DFT results

* AgIn6Ni4Pd (P2/m): r2SCAN meta-GGA density of states within about 0.4 eV of the Fermi level 0.459 states/eV per atom
* CrN4TiW2 (P-6m2): DFT (PBEsol) density of states within about 0.4 eV of the Fermi level 0.534 states/eV per atom, energy relative to the P3m1 order with 9% unlike pairs -70.90 meV/atom